First-principles data

We ran SevenNet-l3i5 (machine-learned potential) on the (100) surface of Sr2TiSnO6 [P4/mbm] (8.5 Å film) and found that its surface energy is 0.99 J/m2.
We ran AM05 on buetschliite (CaK2C2O6) and found that its calculated widest gap near the Fermi level is 4.463 eV and its calculated gap between filled and empty levels is 4.463 eV.